First-principles data

formula	space group	system	experimental value	method	remark	ionisation energy [eV]
(11-20)-oriented trigonal ordered Hg0.5Zn0.5S surface	No. 156	film thickness 3.9 Å	-	LDA	-	6.1
BAl2P2As	Imm2	(100) surface, 9.2 Å film	-	PBEsol	-	5.5
(110)-oriented zinc-blende CSi surface	-	d_slab = 6.2 Å, hydrogen termination	-	RPBE	-	5.0
(001)-oriented columbite-type O2Sn surface	-	film thickness 10.5 Å	O2Sn (P42/mnm): ionisation energy 8.6 eV	rSCAN	-	7.6
Al2AsSb	P-4m2	(100) surface, 14.8 Å film	-	revTPSS	-	4.9
(11-20)-oriented trigonal AlGaNP surface	No. 156	film thickness 7.0 Å	-	PBE+D3(BJ)	-	5.2
halite (ClNa)	-	(110)-oriented surface, film thickness 11.9 Å	ClNa (Fm-3m): ionisation energy 9 eV	HSE06@PBE	-	7.3
monoclinic HfS4Sn	No. 12	two-dimensional (2D) nanosheet, N = 2 layers	-	LDA	-	6.7
(11-20)-oriented rhombohedral GaHgO4Sc surface	No. 160	film thickness 5.0 Å	-	PBEsol	-	6.8
monoclinic ordered W0.5Mo0.5O3	No. 6	two-dimensional (2D) nanosheet, N = 2 layers	-	HSE06@PBE	doubtful	8.8
(11-20)-oriented trigonal K2PtSi2 surface	No. 164	film thickness 5.7 Å	-	SCAN	-	3.0
stishovite (O2Si)	No. 136	(110)-oriented surface, film thickness 11.9 Å	O2Si (amorphous): ionisation energy 9.4 eV	PBEsol	-	8.0